Simulation summary

| compound | symmetry | method | remark | result |
|---|---|---|---|---|
| K2B6H6 | No. 225 | r²SCAN | - | high-frequency edge of the phonon DOS 2582 cm-1; DOS-weighted average phonon frequency ω_av 860 cm-1; Debye temperature from the mean phonon frequency 1650 K; largest phonon band gap 1448 cm-1; zero-point energy correction 160.0 meV/atom; specific heat at constant volume at 298 K 1.10 J/g·K |
| BaSb | No. 187 | r2SCAN+rVV10 | - | high-frequency edge of the phonon DOS 144 cm-1; highest zone-center longitudinal optical phonon frequency 144 cm-1; DOS-weighted average phonon frequency ω_av 86 cm-1; Debye temperature from the mean phonon frequency 165 K; largest phonon band gap 0 cm-1; zero-point energy correction 16.0 meV/atom |
| SrNiOS | No. 129 | r²SCAN | - | high-frequency edge of the phonon DOS 487 cm-1; highest zone-center longitudinal optical phonon frequency 429 cm-1; DOS-weighted average phonon frequency ω_av 215 cm-1; Debye temperature from the mean phonon frequency 412 K; largest phonon band gap 0 cm-1; zero-point energy correction 39.9 meV/atom |
| CuInSe2 | P3m1 | r2SCAN+rVV10 | may be too low, without LO-TO splitting | high-frequency edge of the phonon DOS 251 cm-1 |